Computed values

aqueous [Sn(C6H5N3)(H2O)3]²⁺, distorted seesaw, singlet, ligand bound by 1 ring N, protonated at ring N; ligand, in any protonation state: benzotriazole by ωB97M-V/SMD//B3LYP-D4 with no outer waters -> Wiberg bond order from Sn to the ligand's ring N 0.44, lowest Wiberg bond order from Sn to water 0.26, highest Wiberg bond order from Sn to water 0.35